When intermetallic Y4Pd3Au (Pmm2, no. 25) is calculated with DFT (r2SCAN), the mean Bader basin volume (Y) is 16.2 Å³, the mean Bader basin volume (Pd) is 28.7 Å³ and the mean Bader basin volume (Au) is 30.8 Å³.